Computed values

## Ti4Nb2Mo, thin film exposing the (001) face, t_film ≈ 12 Å, surface ∥ parent {11-20}_hex, Cr replacing the outermost Nb
PBEsol results
average DOS within approximately ±0.2 eV of the Fermi level: 1.440 states/eV per atom

## 4H-SiC (space group P63mc), (10-10) surface, 5.3 Å film, hydrogen-capped
HSE06 results
calculated Eg: 4.3 eV
expt.: bulk SiC (4H, P63mc): band gap = 3.2 eV (indirect)

## La2Pt4Al3Sn (space group P-4m2)
r2SCAN results
cell length a: 4.401 Å
lattice parameter c: 10.45 Å

## cubic CsMnCl3, strontium substituting for manganese, 1/8 substitution
HSE06 results
substitution energy: -2.9 eV

## CuCoS2, thin film exposing the (11-20) face, thickness t ≈ 12 Å (ordered-cell indices), Ni substitution at the outermost Co sites
PBEsol results
average distance from each atom to its closest neighbor: 2.140 Å
distance between the outermost atomic planes: 9.843 Å
substituent–host NN distance in the slab: 2.147 Å

## Pd3In2Sb, thin film exposing the (110) face, thickness t ≈ 12 Å (ordered-cell indices), Tl substitution at the outermost In sites
r2SCAN results
calculated Eg: 0.0 eV

## tetragonal CeTiGe (space group I4/mmm), (001) surface plane, 7.9 Å thick layer
PBEsol results
γ_surf: 0.8 J/m^2

## AuGeP2 (space group I-42d), (110) surface, 3.9 Å film
PET-OMat-S (machine-learned potential) results
γ_surf: 0.5 J/m^2

## Cs2CaCd2Te4 (space group C2/m), neutral Cd interstitial, 36-atom cell, from the pure elements
r2SCAN+D3(BJ)-ATM results
remark: doubtful: it includes the strain energy of another functional's geometry
energy of formation: 1.4 eV

## MgNi2Ga, thin film exposing the (110) face, thickness of about 8 Å, with substitution of the outermost Ga by Sn
HSE06 results
calculated Eg: 0.0 eV

## orthorhombic Ba3Ge4 (space group Immm), (100) surface plane, 6.4 Å thick layer
r2SCAN results
workfunction: 2.8 eV

## monoclinic In3N2P (space group Cc), selenium substituting for phosphorus, 1/6 substitution
r2SCAN results
cell length a: 11.25 Å
cell length b: 6.535 Å
lattice parameter c: 7.088 Å
mean distance between the dopant and its 4 nearest neighbours: 2.659 Å
ΔV_atom/V_atom: 1.217 %

## rhombohedral Sn2Se3 (space group R-3m), two-dimensional crystal, layer count 3
HISS results
workfunction: 5.2 eV

## La2Ga2Sn (space group P4/mbm)
HSE03 results
average DOS within approximately ±0.4 eV of the Fermi level: 0.464 states/eV per atom

## hexagonal Ti3Ir2Ge3 (space group P-62m), neutral titanium-on-iridium antisite, 24-atom supercell, referenced to the pure elements
r2SCAN+SOC results
remark: doubtful: it includes the strain energy of another functional's geometry
energy of formation: 1.9 eV

## rutile VO2 (space group P42/mnm), (101) surface, 11.9 Å film
r2SCAN results
workfunction: 5.2 eV
expt.: VO2 (P21/c): work function = 4.81 eV

## monoclinic Sc2V2O7 (space group C2/m), (010) surface plane, 13.3 Å thick layer
PBEsol results
workfunction: 3.3 eV

## rhombohedral RbLi2AsCl6 (space group R-3)
LDA results
CBM effective mass: 1.05 m_e

## triclinic HfZr3S6Se2 (space group P1)
optB88-vdW results
calculated maximum bandgap in the neighbourhood of the Fermi energy: 0.483 eV
calculated E_gap (HOMO-LUMO): 0.483 eV

## monoclinic Rb2LaBiSe4 (space group P2/m), neutral rubidium-on-lanthanum antisite, simulation box of 32 atoms
DD-r2SCANH results
remark: doubtful
total spin magnetic moment of the cell: 2 μB

## orthorhombic Y2Sc3In3N8 (space group Cmm2)
HSE06 results
calculated maximum bandgap in the neighbourhood of the Fermi energy: 2.421 eV
calculated E_gap (HOMO-LUMO): 2.421 eV

## monoclinic In2PSb (space group P21/m), (010) surface plane, 5.5 Å thick layer
BEEF-vdW results
remark: doubtful
workfunction: 4.8 eV

## cubic CdO2, neutral lithium interstitial, simulation box of 24 atoms
AM05 results
total spin magnetic moment of the cell: 1 μB
maximum atom-resolved spin moment: 0.411 μB

## rhombohedral Sn6B3O9BrCl2 (space group R3)
PBEsol results
atomic volume: 18 A^3/atom

## cubic CoAl2 (space group Fm-3m)
PBEsol results
atomic volume: 15 A^3/atom

## CsCl-type PdAl, germanium substituting for palladium, 1/16 substitution
r2SCAN results
remark: doubtful
substitution energy: 2.6 eV

## CaY2InN (space group P4/mmm), Hf substituting for Ca, 25% Hf
AM05 results
average DOS within approximately ±0.4 eV of the Fermi level: 0.335 states/eV per atom

## orthorhombic Cd2SnO4, scandium substituting for tin, 1/4 substitution
TPSSh results
calculated maximum bandgap in the neighbourhood of the Fermi energy: 1.404 eV
calculated E_gap (HOMO-LUMO): 0.000 eV
total spin magnetic moment of the cell: 1 μB
maximum atom-resolved spin moment: 0.153 μB

## trigonal GaBAs2 (space group P3m1)
HISS results
calculated maximum bandgap in the neighbourhood of the Fermi energy: 1.246 eV
calculated E_gap (HOMO-LUMO): 1.246 eV

## monoclinic Co4Si5 (space group P21/m), gold substituting for cobalt (site 1 of 4), 1/16 substitution
HSE06 results
substitution energy: 1.2 eV

## tetragonal LaOAt (space group P4/nmm), two-dimensional crystal, 1L
rev-vdW-DF2 results
CBM depth below vacuum: 3.1 eV

## cubic TiNbV4 (space group F-43m), tungsten substituting for niobium, 1/4 substitution
r2SCAN results
average DOS within approximately ±0.4 eV of the Fermi level: 1.567 states/eV per atom